Computed values

When WAlN2 (P-6m2, #187) is calculated with PBEsol, the average DOS within approximately ±0.4 eV of the Fermi level is 0.344 states/eV per atom. We ran PBE+D3 on sulphotsumoite (Bi3Te2S) and found that its V/N is 32.3 Å³/atom.